First-principles data

Formula	Symmetry	Case	Theory	Remark	Result
TiWGe	P-62m	(10-10) facet, 12.1 Å thin film	DFT-r2SCAN	-	electronic DOS in a window of about ±0.2 eV centered on the Fermi energy 0.682 states/eV per atom
LiZn3	P63/mmc	(0001) surface, 8.6 Å film	r2SCAN+D4	-	electronic DOS in a window of about ±0.2 eV centered on the Fermi energy 0.272 states/eV per atom
PdHfO3	R-3	-	DFT-PBE	doubtful: the cell's symmetry or starting geometry may have kept it from a lower structure	electronic DOS in a window of about ±0.2 eV centered on the Fermi energy 1.082 states/eV per atom
ZrSnS2Se2	P2/m	-	PBE+D3(BJ)	doubtful	electronic DOS in a window of about ±0.2 eV centered on the Fermi energy 0.150 states/eV per atom
Pt2Mo-type VNi2	-	-	DFT-PBE	-	electronic DOS in a window of about ±0.2 eV centered on the Fermi energy 0.843 states/eV per atom; mean carrier speed at the Fermi energy 3.515 10⁵ m/s
titanium	P6/mmm	(0001) facet, 4.7 Å thin film	DFT-PBEsol	-	electronic DOS in a window of about ±0.2 eV centered on the Fermi energy 1.746 states/eV per atom
Fe2As	P4/nmm	(100) surface, 5.4 Å film	DFT-PBEsol	-	electronic DOS in a window of about ±0.2 eV centered on the Fermi energy 0.987 states/eV per atom; spin polarization near the Fermi level -39.73 %; maximum site-projected spin moment 2.464 Bohr magnetons
Cr2In	I4/mmm	(110) surface, 8.5 Å film	DFT (LDA)	-	electronic DOS in a window of about ±0.2 eV centered on the Fermi energy 0.744 states/eV per atom
Li2PtSb	F-43m	(110) facet, 9.0 Å thin film	DFT-r2SCAN	-	electronic DOS in a window of about ±0.2 eV centered on the Fermi energy 0.272 states/eV per atom
Si5C	-	film with its surfaces parallel to the (11-20) planes, around 7 Å thick, {110} surface in the parent cubic setting	revPBE	-	electronic DOS in a window of about ±0.2 eV centered on the Fermi energy 0.188 states/eV per atom
hcp yttrium	P63/mmc	(10-10) facet, 6.2 Å thin film	DFT-PBEsol	-	electronic DOS in a window of about ±0.2 eV centered on the Fermi energy 1.516 states/eV per atom
NbSSe	P63mc	2D sheet, 4-layer	DFT-PBE	-	electronic DOS in a window of about ±0.2 eV centered on the Fermi energy 0.902 states/eV per atom
TaSi	P63/mmc	(0001) facet, 14.8 Å thin film	DFT (LDA)	doubtful	electronic DOS in a window of about ±0.2 eV centered on the Fermi energy 0.642 states/eV per atom
PtSb2	P-3m1	(11-20) surface, 9.8 Å film	DFT-PBE	-	electronic DOS in a window of about ±0.2 eV centered on the Fermi energy 0.599 states/eV per atom
TaNbN2	P-6m2	(11-20) surface, 5.9 Å film	DFT-PBE	-	electronic DOS in a window of about ±0.2 eV centered on the Fermi energy 0.629 states/eV per atom
rock-salt hafnium mononitride	-	(001) facet, 9.0 Å thin film	DFT (LDA)	-	electronic DOS in a window of about ±0.2 eV centered on the Fermi energy 0.454 states/eV per atom
CuAu-type LiBi	-	(110) facet, 9.4 Å thin film	optB86b-vdW	doubtful	electronic DOS in a window of about ±0.2 eV centered on the Fermi energy 0.473 states/eV per atom
Ta3Ge4Si2	C222	(001) facet, 13.3 Å thin film	DFT-PBEsol	-	electronic DOS in a window of about ±0.2 eV centered on the Fermi energy 0.659 states/eV per atom
TiSn2Se6	C2/m	2D sheet, 2-layer	PBE+D3(BJ)	-	electronic DOS in a window of about ±0.2 eV centered on the Fermi energy 0.239 states/eV per atom
L12 Fe3Ni	-	(111) facet, 6.1 Å thin film	revPBE	-	electronic DOS in a window of about ±0.2 eV centered on the Fermi energy 1.088 states/eV per atom; spin polarization near the Fermi level -59.87 %; maximum site-projected spin moment 2.667 Bohr magnetons
L10 NiPt	-	(110) facet, 5.7 Å thin film	DFT-PBEsol	-	electronic DOS in a window of about ±0.2 eV centered on the Fermi energy 1.752 states/eV per atom; spin polarization near the Fermi level -37.58 %; maximum site-projected spin moment 0.811 Bohr magnetons
gadolinium monoantimonide	-	film with its surfaces parallel to the (001) planes, t ≈ 9 Å, outermost Gd atoms replaced with La	DFT (LDA)	doubtful	electronic DOS in a window of about ±0.2 eV centered on the Fermi energy 0.149 states/eV per atom; spin polarization near the Fermi level -9.33 %
NiAl	-	(110) film, about 14 Å thick, with Pt for the outermost Al	vdW-DF-C09	-	electronic DOS in a window of about ±0.2 eV centered on the Fermi energy 0.552 states/eV per atom
ThRh2	P63/mmc	-	DFT-PBEsol	-	electronic DOS in a window of about ±0.2 eV centered on the Fermi energy 0.262 states/eV per atom
CoAl2	P2/m	-	DFT-PBE	-	electronic DOS in a window of about ±0.2 eV centered on the Fermi energy 0.536 states/eV per atom
lithium iron arsenide	P4/nmm	(100) facet, 3.7 Å thin film	DFT (LDA)	doubtful	electronic DOS in a window of about ±0.2 eV centered on the Fermi energy 1.282 states/eV per atom
3R-TaS2	R3m	sheet, 2 layers	DFT-r2SCAN	-	electronic DOS in a window of about ±0.2 eV centered on the Fermi energy 0.716 states/eV per atom
CoNiCu	C2/m	-	DFT-PBEsol	-	electronic DOS in a window of about ±0.2 eV centered on the Fermi energy 0.910 states/eV per atom; spin polarization near the Fermi level -64.28 %; maximum site-projected spin moment 1.730 Bohr magnetons
InPb	R-3m	-	DFT-PBE	-	electronic DOS in a window of about ±0.2 eV centered on the Fermi energy 0.469 states/eV per atom; mean carrier speed at the Fermi energy 11.48 10⁵ m/s
FePt2Hg	P4/mmm	(110) facet, 8.1 Å thin film	DFT-r2SCAN	-	electronic DOS in a window of about ±0.2 eV centered on the Fermi energy 0.628 states/eV per atom
Ni2In3	P-3m1	(0001) surface, 16.1 Å film	DFT-PBE	-	electronic DOS in a window of about ±0.2 eV centered on the Fermi energy 0.417 states/eV per atom
PtNiSi	P3m1	(11-20) facet, 3.9 Å thin film	DFT-PBE	-	electronic DOS in a window of about ±0.2 eV centered on the Fermi energy 0.615 states/eV per atom